Calculated properties

vdW-DF-C09 predicts that TaNbIr6 (P-6m2) has a N(E) within ~0.2 eV of E_F of 0.357 states/eV per atom.